Simulation summary

## MgCr<sub>4</sub>S<sub>8</sub> [R3m, rhombohedral], uniaxial strain ε = +3% along [11-20]
SevenNet-l3i5 (machine-learned potential) results
remark: doubtful
average volume per atom: 18.7 Å^3/atom

## rutile tin(IV) oxide, uniaxial strain ε = -3% along [001]
SevenNet-0 (machine-learned potential) results
remark: without LO-TO splitting
highest optical phonon frequency at Γ: 709 cm-1
experiment: unstrained SnO2 (rutile, P42/mnm): highest zone-centre phonon = 776 cm⁻¹ (B2g Raman)

## Cu3SbS4 [I-43m], on the lattice of Na3SbS4
rSCAN results
remark: doubtful: the gap is so narrow that the bands may be inverted
harmonic mean of the directional hole effective masses: 4.659 m0

## TaNb<sub>2</sub>VN<sub>4</sub> [R3m, rhombohedral]
PET-OMat-S (machine-learned potential) results
K<sub>0</sub>: 255 GPa